DFT results

We ran r2SCAN on cubic AlP (uniaxial strain ε = +2% along [110]) and found that its ρ is 2.326 g/cm^3, its average nearest-neighbor distance is 2.370 Å, its shortest P nearest-neighbour distance is 2.370 Å, its longest P bond length in the first coordination shell is 2.385 Å and its mean transverse normal strain is -0.503 %. Measurements on unstrained AlP (cubic, F-43m) find a density of 2.4 g/cm³ (300 K).
When rhombohedral BiNaS2 (R3m) is calculated with HSE06, the ρ is 5.039 g/cm^3, the average nearest-neighbor distance is 2.851 Å, the length of lattice vector a is 4.000 Å, the c-axis length is 21.12 Å and the mean distance d_avg of the 6 nearest atoms from the Bi site is 2.824 Å.